Computed values

BEEF-vdW predicts that TiMo₄Al (space group C2/m, no. 12) (+0.75% uniaxial strain along [001]) has a N(E) within ~0.2 eV of E_F of 0.835 states/eV per atom.